Computed values

MgPt$_{3}$O$_{6}$ (space group No. 65), temperature: 300, mass of: Mg, mass: 195.0 by Boltzmann equation in the hybrid HSE06, with Mg's mass set to 195 → HSE06 Boltzmann-transport mean phonon thermal conductivity at 300 K with mass substitution on one element 19.91 W/(m·K), lattice thermal conductivity along the most conductive direction at 300 K from the Boltzmann transport equation (HSE06, atomic mass of one element changed) 28.92 W/(m·K), lowest directional κ$_{L}$ at 300 K from the HSE06 phonon Boltzmann transport equation with one element's mass modified 13.23 W/(m·K), κ$_{L}$,max/κ$_{L}$,min at 300 K (HSE06 phonon BTE, mass of one element altered) 2.19, average isotopically pure lattice thermal conductivity at 300 K (BTE, HSE06, atomic mass of one element changed) 20.67 W/(m·K), HSE06-BTE average phonon linewidth normalized by frequency at 300 K with mass substitution on one element 0.94 %
Hf$_{5}$CrSb$_{2}$ (space group No. 140) by r²SCAN → compression modulus 120 GPa
NaCu2Te2 (space group P-3m1) by r²SCAN, from the optical spectrum → intraband plasma energy ħω_p 3.04 eV
LuIr$_{7}$ (space group No. 225) by r²SCAN → hyperbolic window width ΔE 0.00 eV, chroma C* 1, L* value 88, a* (CIE 1976 L*a*b*) 0.00, CIELAB yellow-blue coordinate b* 1, minimum plasma energy over polarizations 7.32 eV
Ru3ZnSi2 (space group P4/mmm) by r²SCAN → compression modulus 241 GPa
ScVNi$_{2}$Sn$_{2}$ (space group No. 160) by HSE06 → calculated direct band gap 1.23 eV
YMn4Ga4Al4 (110) surface (space group I4/mmm) by r²SCAN → work function φ 4.16 eV
spinel CdIn$_{2}$O$_{4}$ (space group No. 227) by r²SCAN → BTE-calculated LTC along the a axis at 300 K using r2SCAN 16.59 W/(m·K), κ$_{lat}$,b (300 K, BTE, r2SCAN) 16.59 W/(m·K), r2SCAN BTE lattice thermal conductivity along c at 300 K 16.59 W/(m·K), phonon mean free path at which the normalized cumulative κ$_{L}$ reaches 0.5 (BTE with r2SCAN, T = 300 K) 168.3 nm, isotopically pure average lattice thermal conductivity at 300 K (r2SCAN, BTE) 16.72 W/(m·K), four-phonon scattering fraction for heat-carrying modes at 300 K from the Boltzmann transport equation with r2SCAN 4.6 %
α-MnO$_{2}$ by r²SCAN+U → Λ$_{50}$ (r2SCAN+U phonon BTE, 300 K) 139.4 nm, four-phonon contribution to the total scattering rate of heat-carrying phonons at 300 K (BTE, r2SCAN+U) 3.0 %
HgGa$_{4}$As$_{4}$Se (space group No. 160) by HSE06 → BTE-calculated κ$_{latt}$ in the direction of easiest heat flow at 300 K (DFT-HSE06) 7.46 W/(m·K)
Zr3N2 (space group R-3c), (11-23) surface by r²SCAN → surface energy per unit area 1.95 J/m²
Mg$_{3}$GeN$_{3}$ (space group No. 148) by r²SCAN → mean atomic volume 13.3 A^3/atom